Crystal  System  Functional  Remark  Core-level Ga 2p binding-energy shift (relative to its element's mean in the defect-free film, mean over 9 sites where that is Ga) [eV]  Core-level Ga 2p binding-energy shift (relative to its element's mean in the defect-free film, lowest of 9 sites where that is Ga) [eV]  Core-level Ga 2p binding-energy shift (relative to its element's mean in the defect-free film, highest of 9 sites where that is Ga) [eV]
amorphous InGaZnO4 quenched at 3 K/ps  nearest metal to an H on metal at an O vacancy holding one H (charge +1)  HSE06 ΔSCF on r2SCAN geometries  not checked against measurements; a learned potential made the glass; without the cell's charged background, about 0.2 eV higher per unit of positive charge; most sites include a lasting rearrangement of the glass  0.19  -0.06  0.46